First-principles data

DFT-HSE06 run on diamond-cubic germanium in Fd-3m, P hopping between interstitial positions, path: the lowest for long-range travel, charge +1 finished: migration energy = 0.39 eV
DFT-r2SCAN run on 4H-carborundum, point defect S_C, 4H, hexagonal C site, charge state +2 finished: nearest-neighbor S–Si distance (3 Si atoms) = 2.18 angstrom, S–Si stretching force constant for the 3 nearest Si neighbors = 8.3 eV/Å², distance between S and its 4th closest Si neighbour = 2.20 angstrom, S–Si stretching force constant for the 4th nearest Si atom = 7.7 eV/Å²